ordered Sn₀.₅Si₀.₅O₂ (Cc), under uniaxial strain of -1.5% in the [100] direction by HSE06@PBE → calculated minimum direct energy gap 4.623 eV
cubic CsPbBr3 (Pm-3m), -3% uniaxial strain along [110] by DFT-r2SCAN → calculated minimum direct energy gap 1.934 eV